{"formula": "IrPd2NiGe2", "sg": "P-4m2", "case": "(001) surface, slab thickness = 12.9 Å", "xc": "PBE", "E_surf [J m⁻²]": 1.15}
{"formula": "MnFeNi2", "sg": "I-4m2", "case": "(100) surface, slab thickness = 5.2 Å", "xc": "PBEsol", "remark": "not the ground state", "E_surf [J m⁻²]": 2.48}
{"formula": "ordered Ta0.5Nb0.5", "sg": "Cmmm", "case": "(010) surface, slab thickness = 9.3 Å", "xc": "PET-OMAD-S (machine-learned potential)", "E_surf [J m⁻²]": 2.31}
{"formula": "RuIr", "sg": "P-6m2", "case": "(11-20) surface, slab thickness = 6.8 Å", "xc": "LDA", "remark": "doubtful: it includes the strain energy of another functional's geometry", "E_surf [J m⁻²]": 4.20}
{"formula": "L12 Fe3Ni", "case": "(111) surface, slab thickness = 8.0 Å", "xc": "PET-OMat-S (machine-learned potential)", "E_surf [J m⁻²]": 2.13}
{"formula": "PtNiCu2", "sg": "Cm", "case": "(010) surface, 6.6 Å film", "xc": "EAM (force field)", "E_surf [J m⁻²]": 2.36}
{"formula": "IrO2", "sg": "Pa-3", "case": "(110) surface, 5.2 Å film", "xc": "MACE-MPA-0 (machine-learned potential)", "remark": "doubtful: the cells may differ in a second way, such as a distortion that only some of them made, so their differences needn't come from the stated change", "E_surf [J m⁻²]": 1.71}
{"formula": "Cd2ZnSTe2", "sg": "P3m1", "case": "(11-20) surface, slab thickness = 6.5 Å", "xc": "PBEsol", "E_surf [J m⁻²]": 0.32}
{"formula": "HfAuGa", "sg": "P-6m2", "case": "(11-20) surface, slab thickness = 8.9 Å", "xc": "vdW-DF2", "remark": "doubtful: it includes the strain energy of another functional's geometry", "E_surf [J m⁻²]": 1.05}
{"formula": "Ag2Cd", "sg": "Immm", "case": "(001) surface, 13.5 Å film", "xc": "optB88-vdW", "remark": "doubtful: it includes the strain energy of another functional's geometry", "E_surf [J m⁻²]": 1.05}
{"formula": "ZrTa2Ga9", "sg": "C2/m", "case": "(100) surface, slab thickness = 6.9 Å", "xc": "PBEsol", "E_surf [J m⁻²]": 1.52}
{"formula": "PaSO", "sg": "F-43m", "case": "(110) surface, slab thickness = 6.3 Å", "xc": "r2SCAN", "E_surf [J m⁻²]": 0.35}